DFT results

At the DFT (PBEsol) level, CdInGaSe2Te2 (C2) shows a lowest optical phonon at the zone centre (negative if imaginary) of 48.07 cm⁻¹.

At the r2SCAN meta-GGA level, ordered BeMgS₀.₅Te₁.₅ (No. 25) (remark: without LO-TO splitting) shows a top optical phonon of 500 cm-1.